At the DFT-r2SCAN level, monoclinic ordered Hf$_{0.25}$Zr$_{0.75}$IrNi (Cm) shows a density of states within about 0.4 eV of the Fermi energy of 0.712 states/eV per atom and an E$_{mix}$ (ref. HfIrNi and ZrIrNi, both Cmcm) of 0.418 meV atom⁻¹. According to DFT-r2SCAN, cubic Mo (Im$\bar{3}$m) has a density of states within about 0.4 eV of the Fermi energy of 0.607 states/eV per atom. According to DFT-PBEsol, a neutral Ni-on-Al antisite in UNi4Al (F-43m) (24-atom cell) has a density of states within about 0.4 eV of the Fermi energy of 1.352 states/eV per atom. At the DFT-r2SCAN level, monoclinic ZrFe$_4$Al$_8$ (C2/m) shows a density of states within about 0.4 eV of the Fermi energy of 0.442 states/eV per atom, a spin polarization around the Fermi energy of -23.72 % and a maximum spin magnetic moment on a single atom of 1.909 Bohr magnetons. At the DFT (LDA) level, orthorhombic ZrRhIn (Amm2) shows a density of states within about 0.4 eV of the Fermi energy of 0.758 states/eV per atom. According to MS-B86bl, cubic Cu$_7$BiO$_{12}$ (Im$\bar{3}$) has a density of states within about 0.4 eV of the Fermi energy of 0.367 states/eV per atom. According to vdW-DF3-opt1, tetragonal Rb$_2$NaNbOF$_5$ (I4mm) (remark: doubtful: the average over energy may be far from the value at the Fermi level itself, and can even change the other way) has a density of states within about 0.4 eV of the Fermi energy of 0.287 states/eV per atom. According to SCAN+rVV10, tetragonal TiMnIr$_2$Co$_2$Al$_2$ (P$\bar{4}$m2) has a density of states within about 0.4 eV of the Fermi energy of 0.259 states/eV per atom, a spin polarization around the Fermi energy of 55.11 % and a maximum spin magnetic moment on a single atom of 3.292 Bohr magnetons.